| Compound | Case | Theory | Remark | Result |
|---|---|---|---|---|
| bare (100) face of TiN | N atom (in C10H24N3W; bonded to 2 C and W, and to Ti of the surface) of the adsorbed product of the step W(NtBu)2(NMe2)2 → W(NtBu)2(NMe2)* + NMe2*, coverage 0.86 × 10¹⁴ cm⁻² | RPBE ΔSCF on r²SCAN+rVV10 geometries | not checked against measurements; the product may have lower forms | core-level N 1s binding-energy shift (relative to N bonded to 2 C and W in gaseous W(NtBu)2(NMe2)2, after adding the adsorbate-free surface's work function) -1.41 eV |
| bare Ir(111) | N atom (in C2H6N; bonded to 2 C, and to Ir of the surface) of reacted ZrCp(NMe2)3 (split into C9H17N2Zr (on Ir) and C2H6N (on Ir)), coverage 0.98 per nm² | PBEsol ΔSCF on r²SCAN+rVV10 geometries | not checked against measurements; other products may be lower | core-level N 1s binding-energy shift (relative to N bonded to 2 C and Zr in gaseous ZrCp(NMe2)3, a mean over 3 such atoms, after adding the adsorbate-free surface's work function) 0.44 eV |